Simulation summary

[r²SCAN] AlN (F-43m), cleavage along the (110) plane (remark: this method missed its lab check; leaves out plastic flow and lattice trapping): mode I critical stress intensity factor from the Griffith criterion, minimized over crack-front directions = 1.26 MPa m^0.5, ideally brittle (Griffith) mode I toughness, maximised over crack front orientation = 1.42 MPa m^0.5
[GGA-PBEsol] a 4-atom Sb cluster on α-cristobalite SiO2(101) with 2.4 OSiMe3 and 2.4 OH per nm², lowest form found, unreacted with the surface (remark: the same calculation in r2SCAN+rVV10 missed its lab check; may include a change of the surface itself; includes a change of depth between the clusters): fragmentation energy into adsorbed clusters of 2 and 2 atoms = 3.43 eV
[r²SCAN+rVV10] Ru(0001), with a quarter layer of O in hcp hollows (2×2), band of the bend of CH bonded to two C and Pt (the 4th highest in wavenumber of 5 such; 3 modes per cell) at the reacting site after the step Pt(MeCp)Me3 → C9H15Pt* + H* (Pt(MeCp)Me3 dissociates at a C-H bond of the ring's methyl), 1.0 nm² surface cell (remark: such values missed their lab check in r2SCAN+rVV10; the product may have lower forms): ω_harm (intensity-weighted mean) = 910 cm⁻¹, harmonic band position after H → D exchange = 717 cm⁻¹
[rev-vdW-DF2] decomposition of surface-bound PtF5 to surface-bound PtF4 and fluorine adatom on Pt(111) (remark: this method missed its lab check): ETS − EIS, with the adsorbed reactant as initial state = 0.52 eV
[transition-state theory on PBEsol with r²SCAN+rVV10's prefactor] single Co adatom on Cu(100) with Au in a quarter of its top layer (remark: not checked against measurements; the added element's arrangement is assumed): k_hop per path along the easiest direction (T = 25 °C) = 0.10 s⁻¹, k_hop per path along the easiest direction (T = 100 °C) = 54 s⁻¹, k_hop per path along the easiest direction (T = 250 °C) = 69000 s⁻¹, k_hop per path along the easiest direction (T = 400 °C) = 3.6e+06 s⁻¹
[r²SCAN+rVV10] isolated slab with 6 metal-atom layers built from bulk ferroelectric Pca21 Hf0.5Zr0.5O2 in the (111) orientation, polar axis c, Hf and Zr in alternate planes, with 1 × (OH⁻ added on the positive face and H⁺ added on the negative face), doped with 2 La for Hf and 1 O vacancy per 45 Å² cell, dopants in the middle layers (remark: not checked against measurements; the doped film is only metastable; sensitive to the arrangement of H; the k-mesh can miss a band edge): surface ionization energy at the positive end of the polarization = 6.59 eV, E_vac − E_VBM at the negative polar surface = 5.94 eV, electron affinity E_vac − EC on the side with positive bound polarization charge = 2.55 eV, depth of the conduction band minimum below the vacuum level of the negative polar face = 1.91 eV, theoretical band gap (counting any surface states) = 4.04 eV
[r²SCAN+rVV10 on r²SCAN geometries] mixed H/Br-terminated Si(111) obtained by exchanging 5.2 H per nm² for Br on the fully H-capped top Si atoms, one impact of a neutral 25 eV Ar atom, θi = 0°, b = 0.73 Å from Br at +2.2 Å and 0.72 Å from Si at 0 Å relative to the top, T_slab = 0 K, at max force on the projectile (remark: not checked against measurements; one trajectory, not a mean): potential energy referenced to the undisturbed surface and a distant projectile = 14.69 eV
[B2GP-PLYP-D3(BJ)//ωB97X-D3(BJ)] isolated LaCl3(thf) complex splitting into LaCl3 and THF, thf: tetrahydrofuran (remark: not checked against measurements): BDE at 0 K = 1.49 eV
[rev-vdW-DF2] reaction 2 RuCl4(g) + 11 AlH(CH3)2(g) → Ru2Al3(s) + 8 AlH(CH3)Cl(g) + 3/2 H2(g) + 14 CH3(g) (remark: this method missed its lab check, putting depositions too far uphill): electronic contribution to the reaction energy = 7.33 eV, Gibbs free energy of reaction at 200 °C and 1 bar partial pressure of each gas = 0.02 eV, Gibbs free energy of reaction at 300 °C and 1 bar partial pressure of each gas = -1.30 eV, Gibbs free energy of reaction at 400 °C and 1 bar partial pressure of each gas = -2.58 eV
[LAK on r²SCAN geometries] amorphous In-Ga-O with In:Ga = 2:1, O atom (bonded to 3 In and 1 Ga at 2.08 to 2.17 Å), quenched sample no. 6, free of defects (remark: such values missed their lab check; a learned potential made the glass): C_Q(¹⁷O) = 0.53 MHz
[r²SCAN+rVV10] NiF2 (110), top Ni atom (originally bonded to 5 F) carrying 2 Br (the surface has 2 F fewer), 1.20 nm² supercell: Ni Bader charge = 1.32 e, total net charge on the ligands (Bader) = -0.93 e, Ni atom outward displacement = 0.07 Å, shortest Ni-surface bond distance, d_min = 1.98 Å, CN of Ni to the surface (remaining bonds, excluding ligands) = 4
[DD-r²SCAN] HfZrO4 (Pc), C on O's site next to interstitial H, on the O site with 2 Hf + 2 Zr neighbours at a mean 2.19 Å, net spin 1 μB at charge 0 and 0 μB at charge -1, in a metastable form at charge 0 (remark: one charge is never the lowest (negative U); the host also self-traps holes; such barriers missed their lab check, and real ones can be far lower): Marcus hole-capture barrier, q = -1 = 0.77 eV
[HSE06] beta-Ga2O3 (C2/m), substitutional Ti on the Ga site adjacent to substitutional Li on the Ga site, charge +1, spin 1, on the Ga site with 4 O at a mean 1.84 Å and the Ga site with 6 O at a mean 2.00 Å, about C1 symmetry, nucleus: O with 2 Ga at 1.89 to 2.01 Å and 1 Li at 1.93 Å, with the most spin: principal component of A(¹⁷O) with the smallest absolute value = 31.8 MHz, ¹⁷O principal hyperfine coupling constant (middle by magnitude) = 33.0 MHz, largest-magnitude principal value of the ¹⁷O hyperfine tensor = -156 MHz, core correction A1c to the ¹⁷O Fermi-contact hyperfine coupling = 53.6 MHz
[HSE06] sinoite (Si2N2O), antisite O on the N sublattice adjacent to substitutional Al on the Si site, charge +1, spin 1/2, about C1 symmetry, nucleus: Si with 1 O at 1.60 Å and 3 N at 1.70 to 1.76 Å, 1.76 Å from the atom with the most spin (remark: the isotropic part lacks core polarization): ²⁹Si Fermi contact term = 24.7 MHz, ²⁹Si anisotropic hyperfine parameter b (with A∥ = a + 2b) = -0.21 MHz
[r²SCAN on HSE06 geometries] cubic diamond (C), Re on a lattice site, charge 0, spin 1/2, about D2d symmetry, nucleus: C with 4 C at 1.51 to 1.56 Å, 2.58 Å from the atom with the most spin, mean of 4 alike (remark: in a test radical the isotropic part was over 25% off the all-electron value): ¹³C Fermi contact term a = 48.5 MHz, axial component b of the carbon-13 hyperfine tensor (A∥ = a + 2b) = 3.24 MHz
[r²SCAN+rVV10 on rev-vdW-DF2 geometries] bare Ag(111), ordered monolayer of the carboxylic acid C12H25NO2 (R-COOH → RCOO* + ½ H2, R = 11-aminoundecyl), 4.63 molecules per nm², 1 per cell (remark: this kind of calculation missed its lab check; such changes were mostly too negative): work function change upon coating = -0.39 eV
[HSE06 ΔSCF on r²SCAN+rVV10 geometries] pristine monoclinic HfO2(-111), surface Hf atom (bonded to 6 O, and to F of the adsorbate; 1.3 Å below the adsorbate-free surface's top heavy atom) beside reacted SiMe3F (split into C3H9Si (on O) and F (on Hf)), adsorbed at an areal density of 0.76/nm² (remark: its lab check passed, but had no case like this; other products may be lower; less sure for a transition metal in a compound): ΔBE(Hf 4f7/2) vs. the substrate peak = 0.10 eV
[r²SCAN] TaC (Fm-3m), Sn diffusion via vacancies, on the Ta sublattice, in a pair with one Ta vacancy: q_Bader(Sn) at the transition state = 1.79 e, m_Sn at the TS = 0 μB, transition-state relaxation volume = 10.2 Å^3, shortest Sn-C interatomic distance at the saddle point = 2.18 Å
[LAK on r²SCAN geometries] amorphous In-Zn-O with In:Zn = 1:2, O atom (bonded to 2 In and 2 Zn; 3.60 Å from the defect) at interstitial H (charge +1; as a hydroxyl; nearest metals Zn at 2.5 Å, Zn at 2.6 Å, Zn at 2.6 Å, Zn at 2.7 Å and Zn at 2.9 Å) (remark: such values missed their lab check; a learned potential made the glass): C_Q(¹⁷O) = 2.23 MHz
[DD-RSH-CAM] Pb2ZrTiO6 (R3m), substitutional Gd on the Pb site, site 3a, first coordination shell 9 × O, average site–O distance 2.77 Å (remark: this charge state isn't settled): nearest-neighbour distance dNN of Gd (neighbour: O), charge +1 = 2.37 Å, Gd dopant offset from the lattice site at q = +1 = 0.02 Å, nearest-neighbour distance dNN of Gd (neighbour: O), charge 0 = 2.31 Å, Gd dopant offset from the lattice site at q = 0 = 0.07 Å
[r²SCAN+rVV10//rev-vdW-DF2] CH3 adsorbed on Ir(211) precovered with 1.6 acac per nm², 1.82 nm² cell, acac: acetylacetonate (remark: the same calculation in rev-vdW-DF2 missed its lab check on clean surfaces; the layer has a lower arrangement that the search missed; the search may have missed a lower arrangement of the layer; the clean surface's cell may differ in width): ΔE_ads relative to the clean surface (positive = weaker adsorption) = 0.20 eV
[r²SCAN molecular dynamics] InP (F-43m), recoil event initiated on the phosphorus sublattice, primary knock-on atom with 4 bonds to In, initial kinetic energy 15.7 eV, directed along [-0.08 -1 -0.75], 33° from head-on with a bonded neighbor, aimed 0.7 Å wide of the P atom 4.1 Å ahead, one 144-atom simulation at 0 K: time to peak potential energy = 235.4 fs, recoil atom displacement at peak potential energy = 5.04 Å, In–In distance of closest approach in the simulation cell = 2.51 Å, minimum In–P pair separation r_min attained in the simulation box = 1.82 Å, P–P distance of closest approach in the simulation cell = 1.85 Å
[rev-vdW-DF2] β-Si3N4(0001) with surface densities of 6.0 nm⁻² for NH2 and 6.0 nm⁻² for NH, band of the scissor of NH2 bonded to Si (one mode per cell) at the reacting site before the step N-H* + SiCl4 → N-SiCl3* + HCl, 1.5 nm² surface cell (remark: such values missed their lab check in r2SCAN+rVV10): harmonic frequency = 1479 cm⁻¹
[PBEsol with a finer k-mesh on r²SCAN+rVV10 geometries] ferroelectric Pca2_1 ZrO2(001) film sandwiched between Mo(110) electrodes under short-circuit conditions, 8 cation planes thick, bcc Mo strained to fit the film, abrupt single-domain model, polarization counted from cubic fluorite, with 1/2 O added for each outermost cation at its top interface, polarized toward the top interface (remark: not checked against measurements; includes any change in the interface's reconstruction): excess-oxygen formation energy at the initially stoichiometric interface (uncorrected, chemical potential set by O2 at 0 K) = -4.18 eV per O added